1. cubic BaIBr (F$\bar{4}$3m, #216): DFT-LDA (remark: doubtful: it includes the strain energy of another functional's geometry) excess enthalpy over a mechanical mixture of Fm$\bar{3}$m BaI$_2$ and Fm$\bar{3}$m BaBr$_2$ 30.57 meV/atom